WC gives a (110) slab of BiGa2In6 [C2/m, no. 12] (8.5-Å-thick slab) (remark: doubtful: it includes the strain energy of another functional's geometry) a surface energy per unit area of 0.42 J m⁻².

PBEsol gives C5Ca4FeMn2 [C2/m, no. 12] a formation energy from the elements of 0.05 eV per atom.

HSE06 gives InPd2Sb [P-6m2, no. 187] a density of electronic states g(E) within roughly 0.4 eV on either side of the Fermi level of 0.405 states/eV per atom.

N12 predicts that the (10-10) surface of V3Mo2Cr4 [P-3m1] (3.6 Å film) has a work function Φ of 3.79 eV.

PBEsol+DMFT gives CoIn [P6/mmm, no. 191] a largest long-lived d-shell local moment in the paramagnetic state of 0.667 μB and a largest unscreened (instantaneous) d-shell local moment of 1.501 μB.

optB86b-vdW gives tin substituting for antimony (5-fold site) in BiRh4Sb3Sr2 [C222, no. 21] (site fraction 1/9) a density of electronic states g(E) within roughly 0.4 eV on either side of the Fermi level of 0.655 states/eV per atom.

MACE-MPA-0 (machine-learned potential) gives Cr4ZnC2P [P-6m2] (remark: without LO-TO splitting) an ω_max(Γ) of 536 cm⁻¹.

HISS predicts that a neutral copper vacancy (site 4 of 5) in Au3Cu5Sn8 [P3m1, no. 156] (48-atom supercell) has a density of electronic states g(E) within roughly 0.4 eV on either side of the Fermi level of 0.288 states/eV per atom.

HISS gives Al4Cu7Ga [P-1, no. 2] a density of electronic states g(E) within roughly 0.4 eV on either side of the Fermi level of 0.171 states/eV per atom.

r²SCAN predicts that a neutral Si-on-Te antisite in Sc5Si2Te [Fmmm] (32-atom cell, from the pure elements) has an energy of formation of 0.74 eV.

r²SCAN predicts that a (010) slab of AsRhTe [P2_1/c, no. 14] (9.3-Å-thick slab) has a density of electronic states g(E) within roughly 0.2 eV on either side of the Fermi level of 0.329 states/eV per atom.

r²SCAN gives Ba2S4V [I4/mmm, no. 139] a lattice constant a of 4.652 Å and a lattice parameter c of 15.95 Å.

HSE06 predicts that a (001) slab of Pb2S3Sn [Immm, no. 71] (6.2-Å-thick slab) has a work function Φ of 3.70 eV.

r²SCAN gives Ag2CaS2 [P-3m1, no. 164] a theoretical lowest direct bandgap of 1.279 eV.

HSE06 predicts that BaCaMn4Bi4 [Pm] (remark: not the ground state; doubtful: it relaxed to a cell whose proportions differ from the given one's by over 8%) has a density of electronic states g(E) within roughly 0.4 eV on either side of the Fermi level of 0.180 states/eV per atom, a spin polarization near the Fermi level of -25.87 %, a highest spin magnetic moment among all atomic sites of 4.749 μB and an energy relative to the composition-weighted average of CaMn2Bi2 and BaMn2Bi2 in their P21/m forms of 10.79 meV atom⁻¹.

LDA gives a neutral magnesium antisite on the yttrium site in Mg3YZn3 [P6_3/m, no. 176] (28-atom supercell) a density of electronic states g(E) within roughly 0.4 eV on either side of the Fermi level of 0.403 states/eV per atom.

PET-OMat-S (machine-learned potential) gives a neutral copper vacancy in Ca2Cu3Ge [P6_3/mmc, no. 194] (36-atom cell, chemical potentials of the pure elements) an energy of formation of 0.87 eV.

PBEsol gives the (010) surface of MgCdSSe [Pmc21] (7.2 Å film) a surface energy per unit area of 0.35 J m⁻².

r²SCAN predicts that IrSbTe [P2_13, no. 198] has an average volume per atom of 22.3 Å3/atom.

PBEsol+D3 predicts that a (10-11) slab of Be2MgN2 [P-3m1, no. 164] (9.1-Å-thick slab) (remark: doubtful: it includes the strain energy of another functional's geometry) has a surface energy per unit area of 2.02 J m⁻².

HSE06 predicts that a neutral calcium vacancy in CaSb3 [C2/m, no. 12] (Sb-rich limit, 32-atom supercell) (remark: doubtful: it includes the strain energy of another functional's geometry) has an energy of formation of 1.21 eV.

PBEsol predicts that ordered ScTa0.5Nb0.5Ge [P-4m2, no. 115] has a density of electronic states g(E) within roughly 0.2 eV on either side of the Fermi level of 0.980 states/eV per atom.

WC predicts that Ge2Zr [P6_222, no. 180] (remark: doubtful: it includes the strain energy of another functional's geometry) has a formation energy from the elements of -0.61 eV per atom.

r²SCAN gives nitrogen substituting for sulfur in famatinite Cu3S4Sb (x_N = 12.5%) a lattice constant a of 5.263 Å, a lattice parameter c of 10.54 Å, a mean dopant–neighbour distance over the 4 closest atoms of 1.974 Å and a change in cell volume per atom of -5.721 %.